DFT results

Compound & Symmetry & Case & Method & Cell parameter a [Å] & b lattice parameter [Å] & c-axis length [Å] & Crystal density [g/cm3] & Average nearest-neighbor distance [Å] & Shortest bond length from Nb to its first coordination sphere [Å] \\
\hline
Ta$_2$NbN$_3$ & Imm2, #44 & +2.4% strain applied along the [001] axis & DFT (PBEsol) & 2.909 & 17.15 & 5.195 & 12.73 & 2.216 & 2.220 \\